First-principles data

When Al<sub>3</sub>Co<sub>4</sub>Ge (P4/mmm) ((001) biaxial strain, ε = -2%) is calculated with r²SCAN, the lowest optical phonon at the zone centre (negative if imaginary) is 116.4 cm⁻¹.

We ran r2SCAN+rVV10 on FeSi<sub>2</sub> (iron disilicide) (I4/mcm) (remark: not the ground state) and found that its net magnetic moment is 0.39 μB per atom.